Calculated properties

formula, symmetry, case, theory, average DOS within approximately ±0.2 eV of the Fermi level [states/eV per atom]
cubic scandium(III) nitride (110), -, 11.1 Å thick film, AM05, 0.071
SrCu2Sb2, P4/nmm, "(100) surface, 6.8 Å film", PBEsol, 0.417
Ni3Sn2Sb2, #12, -, PBEsol, 0.423
HfVSi, P4/nmm, "(100) surface, 5.4 Å film", PBEsol, 1.026